Calculated properties

* molybdenum replacing aluminum at a Σ5 (310)[001] symmetrical tilt boundary in CsCl-structured NiAl, solute coverage 1.29 atoms/nm²: r²SCAN shortest Mo-Ni contact 2.60 angstrom, shortest Mo-Al contact 2.77 angstrom, grain boundary expansion relative to the clean boundary, measured along the boundary normal 0.02 angstrom